Computed values

formula & symmetry & system & functional & work function φ [eV] \\
\hline
PdZn3 & Pm-3m & (111) surface, 4.4 Å film & OFR2 & 4.4 \\